HSE06 run on V_O near the a-La2O3/a-SiO2 interface, z = 1.8 Å into amorphous La2O3, with z = 0 at interface 1 (remark: one site in one model; a metastable level; the glass itself may hold the carrier; the defect moves or rebonds away from this site; a nearby site is lower; a lower state of another sort isn't counted; a lower structure may be missing; this method missed its lab check) finished: (+2/+1) charge transition level above the a-La2O3 VBM = 4.52 eV